Q: What does optB88-vdW give for Ta$_\text{Ti}$ in L12 TiIr$_{3}$ (space group Pm$\bar{3}$m) (substitution level 1/8)?
A: The density of electronic states g(E) within roughly 0.4 eV on either side of the Fermi level is 0.698 states/eV per atom.